{"compound": "gaseous Zn(NEt2)2⁺", "system": "doublet, cation of: bis(diethylamido)zinc", "method": "ωB97X-D3(BJ)", "stockholder (Hirshfeld) charge on Zn [e]": 0.58, "least positive Hirshfeld charge on one diethylamido ligand [e]": -0.06, "most positive Hirshfeld charge on one diethylamido ligand [e]": 0.48, "Hirshfeld atomic spin population of zinc": 0.03, "lowest Hirshfeld spin population on one diethylamido ligand": 0.04, "highest Hirshfeld spin population on one diethylamido ligand": 0.94}
{"compound": "gaseous ZnH(iPr)⁺", "system": "doublet, cation of: hydrido(isopropyl)zinc", "method": "ωB97X-D3(BJ)", "stockholder (Hirshfeld) charge on Zn [e]": 0.64, "Hirshfeld partial charge on the terminal hydrogen bound to the central zinc [e]": -0.05, "Hirshfeld partial charge of the i-Pr group [e]": 0.41, "Hirshfeld atomic spin population of zinc": 0.16, "Hirshfeld spin population on the terminal H atom bonded to the central Zn": 0.09, "Hirshfeld spin population on the isopropyl ligand": 0.75}
{"compound": "gaseous ZnCl(OiPr)", "system": "name: chloro(isopropoxo)zinc", "method": "ωB97X-D3(BJ)", "stockholder (Hirshfeld) charge on Zn [e]": 0.58, "stockholder (Hirshfeld) charge on Cl [e]": -0.30, "total Hirshfeld charge of the OCH(CH₃)₂ fragment [e]": -0.28}
{"compound": "gaseous ZnEt(OEt)⁺", "system": "doublet, cation of: ethoxo(ethyl)zinc", "method": "ωB97X-D3(BJ)", "stockholder (Hirshfeld) charge on Zn [e]": 0.65, "charge on the ethyl moiety from Hirshfeld population analysis [e]": -0.02, "Hirshfeld charge on the ethoxy ligand [e]": 0.37, "Hirshfeld atomic spin population of zinc": 0.03, "ethyl ligand spin population from Hirshfeld analysis": -0.01, "net Hirshfeld spin of the OC2H5 fragment": 0.98}
{"compound": "gaseous ZnMe(OMe)⁺", "system": "doublet, cation of: methoxo(methyl)zinc", "method": "ωB97X-D3(BJ)", "stockholder (Hirshfeld) charge on Zn [e]": 0.70, "total Hirshfeld charge of the methyl group [e]": -0.04, "net Hirshfeld charge on the methoxide ligand [e]": 0.34, "Hirshfeld atomic spin population of zinc": 0.03, "Hirshfeld spin population on the methyl ligand": -0.01, "Hirshfeld α − β electron population of the CH3O fragment": 0.98}
{"compound": "gaseous ZnO⁺", "system": "doublet, cation of: zinc monoxide", "method": "ωB97X-D3(BJ)", "stockholder (Hirshfeld) charge on Zn [e]": 1.13, "stockholder (Hirshfeld) charge on O [e]": -0.13, "Hirshfeld atomic spin population of zinc": -0.04, "Hirshfeld atomic spin population of oxygen": 1.03}
{"compound": "gaseous Zn(EtCp)⁺", "system": "singlet, cation of: (ethylcyclopentadienyl)zinc", "method": "ωB97X-D3(BJ)", "stockholder (Hirshfeld) charge on Zn [e]": 0.81, "sum of Hirshfeld atomic charges over the ethylcyclopentadienyl ligand [e]": 0.19}
{"compound": "gaseous Zn(NCO)⁻", "system": "singlet, anion of: (isocyanato)zinc", "method": "ωB97X-D3(BJ)", "stockholder (Hirshfeld) charge on Zn [e]": -0.28, "Hirshfeld charge on the isocyanato ligand [e]": -0.72}
{"compound": "gaseous Zn(NEt2)2⁻", "system": "doublet, anion of: bis(diethylamido)zinc", "method": "ωB97X-D3(BJ)", "remark": "the ion is at best metastable", "stockholder (Hirshfeld) charge on Zn [e]": 0.15, "Hirshfeld charge on each diethylamido ligand [e]": -0.57, "Hirshfeld atomic spin population of zinc": 0.66, "Hirshfeld spin population on each diethylamido ligand": 0.17}
{"compound": "gaseous ZnEt(OSiMe3)", "system": "name: ethyl(trimethylsiloxo)zinc", "method": "ωB97X-D3(BJ)", "stockholder (Hirshfeld) charge on Zn [e]": 0.56, "charge on the ethyl moiety from Hirshfeld population analysis [e]": -0.19, "Hirshfeld charge on the trimethylsiloxo ligand [e]": -0.37}
{"compound": "gaseous ZnHPh⁺", "system": "doublet, cation of: hydrido(phenyl)zinc", "method": "ωB97X-D3(BJ)", "stockholder (Hirshfeld) charge on Zn [e]": 0.55, "Hirshfeld partial charge on the terminal hydrogen bound to the central zinc [e]": -0.10, "Hirshfeld charge on the phenyl ligand [e]": 0.55, "Hirshfeld atomic spin population of zinc": 0.06, "Hirshfeld spin population on the terminal H atom bonded to the central Zn": 0.01, "Hirshfeld spin population on the phenyl ligand": 0.93}
{"compound": "gaseous ZnCl(OAc)", "system": "name: (acetato)chlorozinc", "method": "ωB97X-D3(BJ)", "stockholder (Hirshfeld) charge on Zn [e]": 0.61, "stockholder (Hirshfeld) charge on Cl [e]": -0.31, "Hirshfeld charge on the acetato ligand [e]": -0.30}
{"compound": "gaseous ZnHPh", "system": "name: hydrido(phenyl)zinc", "method": "ωB97X-D3(BJ)", "stockholder (Hirshfeld) charge on Zn [e]": 0.42, "Hirshfeld partial charge on the terminal hydrogen bound to the central zinc [e]": -0.17, "Hirshfeld charge on the phenyl ligand [e]": -0.25}
{"compound": "gaseous Zn(NEt2)⁺", "system": "triplet, cation of: (diethylamido)zinc", "method": "ωB97X-D3(BJ)", "remark": "the ion is at best metastable", "stockholder (Hirshfeld) charge on Zn [e]": 0.52, "q_Hirshfeld(NEt2) [e]": 0.48, "Hirshfeld atomic spin population of zinc": 0.87, "integrated Hirshfeld spin density on the diethylamido ligand": 1.13}
{"compound": "gaseous ZnMe(SiCl3)⁻", "system": "doublet, anion of: methyl(trichlorosilyl)zinc", "method": "ωB97X-D3(BJ)", "stockholder (Hirshfeld) charge on Zn [e]": 0.03, "total Hirshfeld charge of the methyl group [e]": -0.37, "Hirshfeld charge on the trichlorosilyl ligand [e]": -0.66, "Hirshfeld atomic spin population of zinc": 0.66, "Hirshfeld spin population on the methyl ligand": 0.11, "Hirshfeld spin population on the trichlorosilyl ligand": 0.23}
{"compound": "gaseous ZnMeI⁻", "system": "doublet, anion of: iodo(methyl)zinc", "method": "ωB97X-D3(BJ)", "stockholder (Hirshfeld) charge on Zn [e]": -0.03, "total Hirshfeld charge of the methyl group [e]": -0.40, "stockholder (Hirshfeld) charge on I [e]": -0.57, "Hirshfeld atomic spin population of zinc": 0.73, "Hirshfeld spin population on the methyl ligand": 0.16, "Hirshfeld atomic spin population of iodine": 0.10}
{"compound": "gaseous Zn(OtBu)2⁺", "system": "doublet, cation of: bis(tert-butoxo)zinc", "method": "ωB97X-D3(BJ)", "stockholder (Hirshfeld) charge on Zn [e]": 0.71, "least positive Hirshfeld charge on one tert-butoxo ligand [e]": -0.16, "most positive Hirshfeld charge on one tert-butoxo ligand [e]": 0.45, "Hirshfeld atomic spin population of zinc": 0.02, "lowest Hirshfeld spin population on one tert-butoxo ligand": 0.00, "highest Hirshfeld spin population on one tert-butoxo ligand": 0.97}
{"compound": "gaseous ZnCl2(C2H4)⁺", "system": "doublet, in loosely held pieces, cation of: dichloro(ethylene)zinc", "method": "ωB97X-D3(BJ)", "remark": "DFT may falsely share the charge between the ion's pieces", "stockholder (Hirshfeld) charge on Zn [e]": 0.64, "lowest Hirshfeld (stockholder) charge at any one chlorine centre [e]": -0.19, "highest net charge on an individual chlorine atom from Hirshfeld population analysis [e]": -0.02, "Hirshfeld atomic spin population of zinc": 0.02, "lowest Hirshfeld spin population on a single Cl atom": 0.00, "maximum Hirshfeld spin population on a single Cl atom": 0.25}
{"compound": "gaseous ZnMe(SMe)⁻", "system": "doublet, anion of: (methanethiolato)(methyl)zinc", "method": "ωB97X-D3(BJ)", "remark": "the ion is at best metastable", "stockholder (Hirshfeld) charge on Zn [e]": -0.06, "total Hirshfeld charge of the methyl group [e]": -0.42, "Hirshfeld charge on the methanethiolato ligand [e]": -0.52, "Hirshfeld atomic spin population of zinc": 0.76, "Hirshfeld spin population on the methyl ligand": 0.15, "Hirshfeld spin population on the methanethiolato ligand": 0.10}
{"compound": "gaseous ZnH(iPr)", "system": "name: hydrido(isopropyl)zinc", "method": "ωB97X-D3(BJ)", "stockholder (Hirshfeld) charge on Zn [e]": 0.43, "Hirshfeld partial charge on the terminal hydrogen bound to the central zinc [e]": -0.18, "Hirshfeld partial charge of the i-Pr group [e]": -0.25}
{"compound": "gaseous ZnF2⁻", "system": "doublet, anion of: zinc difluoride", "method": "ωB97X-D3(BJ)", "stockholder (Hirshfeld) charge on Zn [e]": 0.01, "Hirshfeld charge on each F atom [e]": -0.50, "Hirshfeld atomic spin population of zinc": 0.86, "Hirshfeld spin on each F": 0.07}
{"compound": "gaseous Zn(dmae)2⁻", "system": "doublet, anion of: bis(2-dimethylaminoethoxo)zinc", "method": "ωB97X-D3(BJ)", "remark": "the ion is at best metastable", "stockholder (Hirshfeld) charge on Zn [e]": 0.18, "Hirshfeld charge on each 2-dimethylaminoethoxo ligand [e]": -0.59, "Hirshfeld atomic spin population of zinc": 0.63, "Hirshfeld spin population on each 2-dimethylaminoethoxo ligand": 0.18}
{"compound": "gaseous Zn(NiPr2)", "system": "name: (diisopropylamido)zinc", "method": "ωB97X-D3(BJ)", "stockholder (Hirshfeld) charge on Zn [e]": 0.25, "Hirshfeld charge on the diisopropylamido ligand [e]": -0.25, "Hirshfeld atomic spin population of zinc": 0.84, "Hirshfeld spin population on the diisopropylamido ligand": 0.16}
{"compound": "gaseous ZnEt2(thf)", "system": "name: diethyl(tetrahydrofuran)zinc", "method": "ωB97X-D3(BJ)", "stockholder (Hirshfeld) charge on Zn [e]": 0.43, "Hirshfeld charge on each ethyl group [e]": -0.28, "Hirshfeld charge on the tetrahydrofuran ligand [e]": 0.13}
{"compound": "gaseous ZnMe(SiCl3)⁺", "system": "doublet, cation of: methyl(trichlorosilyl)zinc", "method": "ωB97X-D3(BJ)", "stockholder (Hirshfeld) charge on Zn [e]": 0.54, "total Hirshfeld charge of the methyl group [e]": 0.06, "Hirshfeld charge on the trichlorosilyl ligand [e]": 0.40, "Hirshfeld atomic spin population of zinc": 0.14, "Hirshfeld spin population on the methyl ligand": 0.31, "Hirshfeld spin population on the trichlorosilyl ligand": 0.55}
{"compound": "gaseous ZnH(SMe)", "system": "name: hydrido(methanethiolato)zinc", "method": "ωB97X-D3(BJ)", "stockholder (Hirshfeld) charge on Zn [e]": 0.41, "Hirshfeld partial charge on the terminal hydrogen bound to the central zinc [e]": -0.16, "Hirshfeld charge on the methanethiolato ligand [e]": -0.25}
{"compound": "gaseous ZnMe(CF3)⁻", "system": "doublet, anion of: methyl(trifluoromethyl)zinc", "method": "ωB97X-D3(BJ)", "stockholder (Hirshfeld) charge on Zn [e]": -0.03, "total Hirshfeld charge of the methyl group [e]": -0.41, "sum of Hirshfeld atomic charges over the CF3 group [e]": -0.56, "Hirshfeld atomic spin population of zinc": 0.75, "Hirshfeld spin population on the methyl ligand": 0.14, "Hirshfeld spin population on the CF3 ligand": 0.11}
{"compound": "gaseous ZnH(NEt2)⁺", "system": "doublet, cation of: (diethylamido)hydridozinc", "method": "ωB97X-D3(BJ)", "stockholder (Hirshfeld) charge on Zn [e]": 0.56, "Hirshfeld partial charge on the terminal hydrogen bound to the central zinc [e]": -0.09, "q_Hirshfeld(NEt2) [e]": 0.53, "Hirshfeld atomic spin population of zinc": 0.04, "Hirshfeld spin population on the terminal H atom bonded to the central Zn": -0.01, "integrated Hirshfeld spin density on the diethylamido ligand": 0.96}
{"compound": "gaseous Zn(CH2tBu)Cl", "system": "name: chloro(neopentyl)zinc", "method": "ωB97X-D3(BJ)", "stockholder (Hirshfeld) charge on Zn [e]": 0.48, "Hirshfeld charge on the neopentyl ligand [e]": -0.15, "stockholder (Hirshfeld) charge on Cl [e]": -0.33}
{"compound": "gaseous ZnMePh⁺", "system": "doublet, cation of: methyl(phenyl)zinc", "method": "ωB97X-D3(BJ)", "stockholder (Hirshfeld) charge on Zn [e]": 0.59, "total Hirshfeld charge of the methyl group [e]": -0.10, "Hirshfeld charge on the phenyl ligand [e]": 0.51, "Hirshfeld atomic spin population of zinc": 0.06, "Hirshfeld spin population on the methyl ligand": 0.03, "Hirshfeld spin population on the phenyl ligand": 0.91}